First-principles data

Q: What does B2GP-PLYP-D3(BJ)//ωB97X-D3(BJ) give for gaseous VMe2 (name: dimethylvanadium) (remark: not checked against measurements)?
A: The adiabatic ionization energy (the cation is rearranged) is 6.42 eV, the vertical electron affinity is 0.33 eV, the adiabatic electron affinity is 0.50 eV and the anion vertical detachment energy is 0.58 eV.

Q: What does PBE0-D3(BJ)//ωB97X-D3(BJ) give for gaseous Co(O)H2 (name: dihydridooxocobalt) (remark: not checked against measurements; the double hybrid and the other functionals disagree; a species has a lower, rearranged form; the neutral has a lower form)?
A: The adiabatic ionization energy (the cation is rearranged) is 4.30 eV and the vertical electron affinity is 1.67 eV.

Task: estimate the ωB97M-V//ωB97X-D3(BJ) result for gaseous CH3C(O)CHC(CH3)NH (remark: not checked against measurements).
Answer: adiabatic ionization energy (the cation is rearranged) 7.53 eV

Task: estimate the ωB97M-V//ωB97X-D3(BJ) result for gaseous Sn(NH2)3 (name: triamidotin) (remark: not checked against measurements; a structure keeps a stray imaginary mode).
Answer: adiabatic ionization energy 6.56 eV

Q: What does ωB97M-V//ωB97X-D3(BJ) give for gaseous GaF2(NH2) (name: amidodifluorogallium) (remark: not checked against measurements)?
A: The adiabatic ionization energy is 10.31 eV, the adiabatic electron affinity is 0.96 eV and the anion vertical detachment energy is 2.10 eV.

Task: estimate the B2GP-PLYP-D3(BJ)//ωB97X-D3(BJ) result for gaseous GaH2(NEt2) (name: (diethylamido)dihydridogallium) (remark: not checked against measurements).
Answer: adiabatic ionization energy 7.71 eV

Task: estimate the r²SCAN-D4//ωB97X-D3(BJ) result for gaseous SiH2FI (name: fluoroiodosilane).
Answer: adiabatic ionization energy 9.71 eV

Q: What does ωB97M-V//ωB97X-D3(BJ) give for gaseous BH(iPr) (name: hydrido(isopropyl)boron) (remark: not checked against measurements)?
A: The adiabatic ionization energy (the cation is rearranged) is 6.47 eV.

Task: estimate the PBE0-D3(BJ)//ωB97X-D3(BJ) result for gaseous allyl (name: allyl radical).
Answer: adiabatic ionization energy 8.19 eV

Task: estimate the B2GP-PLYP-D3(BJ)//ωB97X-D3(BJ) result for gaseous MoS3 (name: molybdenum trisulfide) (remark: not checked against measurements; the double hybrid and the other functionals disagree).
Answer: adiabatic ionization energy (the cation is rearranged) 9.44 eV

Task: estimate the ωB97M-V//ωB97X-D3(BJ) result for gaseous SnMe2(NCO) (name: (isocyanato)dimethyltin) (remark: not checked against measurements).
Answer: adiabatic ionization energy 6.96 eV

Task: estimate the B2GP-PLYP-D3(BJ)//ωB97X-D3(BJ) result for gaseous PHCl2 (name: dichlorophosphine) (remark: not checked against measurements).
Answer: adiabatic ionization energy 9.54 eV, adiabatic electron affinity 1.33 eV and anion vertical detachment energy 3.73 eV

Task: estimate the r²SCAN-D4//ωB97X-D3(BJ) result for gaseous PtBr (name: platinum monobromide) (remark: not checked against measurements).
Answer: adiabatic ionization energy 9.11 eV

Q: What does ωB97M-V//ωB97X-D3(BJ) give for gaseous InCl2(py) (name: dichloro(pyridine)indium) (remark: not checked against measurements)?
A: The adiabatic ionization energy is 6.44 eV.

Task: estimate the r²SCAN-D4//ωB97X-D3(BJ) result for gaseous TiCl2Br (name: bromodichlorotitanium) (remark: not checked against measurements).
Answer: adiabatic ionization energy 8.56 eV, vertical electron affinity 1.56 eV, adiabatic electron affinity 1.92 eV and anion vertical detachment energy 2.35 eV

Task: estimate the ωB97M-V//ωB97X-D3(BJ) result for gaseous (CH3)3SiCH2Si(CH2)(CH3)2 (remark: not checked against measurements).
Answer: adiabatic ionization energy (the cation is rearranged) 5.76 eV

Q: What does B2GP-PLYP-D3(BJ)//ωB97X-D3(BJ) give for gaseous Zn(tBu)2 (name: bis(tert-butyl)zinc) (remark: not checked against measurements)?
A: The adiabatic ionization energy is 7.25 eV.

Task: estimate the r²SCAN-D4//ωB97X-D3(BJ) result for gaseous SiH2I2 (name: diiodosilane) (remark: not checked against measurements).
Answer: adiabatic ionization energy (the cation is rearranged) 9.17 eV, adiabatic electron affinity 1.34 eV and anion vertical detachment energy 2.58 eV

Q: What does ωB97M-V//ωB97X-D3(BJ) give for gaseous SiH2(iPr-amd) (name: (N,N'-diisopropylacetamidinato)dihydridosilicon) (remark: not checked against measurements)?
A: The adiabatic ionization energy is 4.18 eV.

Q: What does ωB97M-V//ωB97X-D3(BJ) give for gaseous SnH(OMe2) (name: (dimethyl ether)hydridotin) (remark: not checked against measurements)?
A: The adiabatic ionization energy is 5.94 eV.

Q: What does B2GP-PLYP-D3(BJ)//ωB97X-D3(BJ) give for gaseous InMe2(CH2Ph) (name: (benzyl)dimethylindium) (remark: not checked against measurements; spin-contaminated)?
A: The adiabatic ionization energy is 7.04 eV.

Q: What does PBE0-D3(BJ)//ωB97X-D3(BJ) give for gaseous IrBr3 (name: iridium tribromide) (remark: not checked against measurements; a ground state's spin is unsure)?
A: The adiabatic ionization energy is 9.00 eV, the adiabatic electron affinity is 3.26 eV and the anion vertical detachment energy is 3.41 eV.

Task: estimate the ωB97M-V//ωB97X-D3(BJ) result for gaseous Ni (name: nickel atom) (remark: not checked against measurements).
Answer: adiabatic ionization energy 7.50 eV

Task: estimate the r²SCAN-D4//ωB97X-D3(BJ) result for gaseous GaHBr2 (name: dibromohydridogallium) (remark: not checked against measurements).
Answer: adiabatic ionization energy 9.98 eV, vertical electron affinity 0.40 eV, adiabatic electron affinity 1.52 eV and anion vertical detachment energy 2.61 eV